Simulation summary

We ran r²SCAN with hybrid band edges on the a-BGaO3/GaN interface (remark: a learned potential made the glass; this method failed a lab check: barrier for electrons) and found that its CBO (BGaO3 minus GaN) is 2.192 eV.
When P21212 Pd7Se4(110) on R-3m SrCN2(01-12) is calculated with r²SCAN+rVV10 with HSE06 band edges (remark: this method failed a lab check: a barrier's change between two metals on one substrate), the Schottky barrier to the conduction band is 2.58 eV and the Schottky barrier to the valence band is 1.82 eV.
We ran r²SCAN with HSE06 band edges on ZnO(0001) with a TaCr2 overlayer (remark: this method failed its lab check) and found that its Schottky barrier to the conduction band is -0.06 eV and its Schottky barrier to the valence band is 2.56 eV.
When CoGa3(001)/Li3TaO4(001) is calculated with r²SCAN+rVV10 with HSE06 band edges (remark: this method failed a lab check: a barrier's change between two metals on one substrate), the Schottky barrier to the conduction band is 2.33 eV and the Schottky barrier to the valence band is 3.83 eV.
When 4H-SiC(0001) with a CoGa3 overlayer is calculated with r²SCAN with HSE06 band edges (remark: this method failed its lab check), the Schottky barrier to the conduction band is 0.83 eV and the Schottky barrier to the valence band is 2.30 eV.
When TiAl3(001)/NiO(100) is calculated with r²SCAN+rVV10 with HSE06 band edges (remark: this method failed a lab check: a barrier's change between two metals on one substrate), the Schottky barrier to the conduction band is 2.25 eV and the Schottky barrier to the valence band is 2.38 eV.
We ran r²SCAN with HSE06 band edges on InP(001) with a Cr3Si overlayer (remark: this method failed a lab check: a barrier's change between two contacts on one III–V crystal; this method failed a lab check: a barrier's change between two nitrides or other such compounds on Si or Ge) and found that its Schottky barrier to the conduction band is 0.36 eV and its Schottky barrier to the valence band is 0.97 eV.
When Cmcm CaTi2O4(001) on F-43m GaN(100) is calculated with r²SCAN+rVV10 with HSE06 band edges (remark: this method failed a lab check: a barrier's change between two metals on one substrate), the Schottky barrier to the conduction band is 0.63 eV and the Schottky barrier to the valence band is 2.37 eV.
When Ni3Ge(111)/Sr3V2O8(0001) is calculated with r²SCAN+rVV10 with HSE06 band edges (remark: this method failed a lab check: a barrier's change between two metals on one substrate), the Schottky barrier to the conduction band is 2.31 eV and the Schottky barrier to the valence band is 2.92 eV.
When monolayer HfS2 on TaN(110) is calculated with r²SCAN+rVV10 with HSE06 band edges (remark: this method failed a lab check: a barrier's change between two contacts, against spectra), the Schottky barrier to the conduction band is 0.228 eV and the Schottky barrier to the valence band is 1.826 eV.
We ran r²SCAN+rVV10 with HSE06 band edges on VTc(111)/LuNbO4(010) (remark: this method failed a lab check: a barrier's change between two metals on one substrate) and found that its Schottky barrier to the conduction band is 0.74 eV and its Schottky barrier to the valence band is 4.47 eV.
We ran r²SCAN with hybrid band edges on amorphous Ta0.9Sc0.1O2.4 on GaN (remark: a learned potential made the glass; this method failed a lab check: barrier for electrons) and found that its CBO (Ta0.9Sc0.1O2.4 minus GaN) is 1.258 eV.
When amorphous Si0.9Al0.1O1.95 on SiGe3 is calculated with r²SCAN with hybrid band edges (remark: a learned potential made the glass; this method failed its lab check), the CBO (Si0.9Al0.1O1.95 minus SiGe3) is 4.417 eV and the VBO (barrier for holes from SiGe3 into Si0.9Al0.1O1.95) is 4.084 eV.
When Pmmn Cu3Sn(100) on R-3c Fe2O3(01-12) is calculated with r²SCAN+rVV10 with HSE06 band edges (remark: this method failed a lab check: a barrier's change between two metals on one substrate), the Schottky barrier to the conduction band is 1.26 eV and the Schottky barrier to the valence band is 2.18 eV.
When ZnO(0001) with a HfSn overlayer is calculated with r²SCAN with HSE06 band edges (remark: this method failed its lab check), the Schottky barrier to the conduction band is -0.66 eV and the Schottky barrier to the valence band is 3.16 eV.
When P-6m2 WC(10-10) on Im-3 IrP3(100) is calculated with r²SCAN+rVV10 with HSE06 band edges (remark: this method failed a lab check: a barrier's change between two metals on one substrate), the Schottky barrier to the conduction band is 0.93 eV and the Schottky barrier to the valence band is -0.24 eV.
We ran r²SCAN with HSE06 band edges on GaAs(001) with a Ni3Sb overlayer (remark: this method failed its lab check) and found that its Schottky barrier to the conduction band is 0.66 eV and its Schottky barrier to the valence band is 0.56 eV.
When Pnma Ir3Si4(100) on Pnma GeS(100) is calculated with r²SCAN+rVV10 with HSE06 band edges (remark: this method failed a lab check: a barrier's change between two metals on one substrate), the Schottky barrier to the conduction band is 0.93 eV and the Schottky barrier to the valence band is 0.76 eV.
When In2AsP(001) with an Yb overlayer is calculated with r²SCAN with HSE06 band edges (remark: this method failed a lab check: a barrier's change between two contacts on one III–V crystal; this method failed a lab check: a barrier's change between two nitrides or other such compounds on Si or Ge), the Schottky barrier to the conduction band is -0.45 eV and the Schottky barrier to the valence band is 1.20 eV.
When TiRe on AlN(0001) is calculated with r²SCAN with HSE06 band edges (remark: this method failed its lab check), the Schottky barrier to the conduction band is 1.99 eV and the Schottky barrier to the valence band is 3.62 eV.
When Co2FeAl(111)/K2SnCl6(111) is calculated with r²SCAN+rVV10 with HSE06 band edges (remark: this method failed a lab check: a barrier's change between two metals on one substrate), the Schottky barrier to the conduction band is -0.27 eV and the Schottky barrier to the valence band is 3.97 eV.
When CdSe(0001) with a LaOs2 overlayer is calculated with r²SCAN with HSE06 band edges (remark: this method failed its lab check), the Schottky barrier to the conduction band is -0.77 eV and the Schottky barrier to the valence band is 2.19 eV.
When 6H-SiC(0001) with a Sc5Sn3 overlayer is calculated with r²SCAN with HSE06 band edges (remark: this method failed its lab check), the Schottky barrier to the conduction band is 0.93 eV and the Schottky barrier to the valence band is 1.98 eV.
When P4/mmm TiAl(110) on P-4m2 Ga2AsP(100) [zincblende (110)] is calculated with r²SCAN+rVV10 with HSE06 band edges (remark: this method failed a lab check: a barrier's change between two metals on one substrate), the Schottky barrier to the conduction band is 1.01 eV and the Schottky barrier to the valence band is 0.75 eV.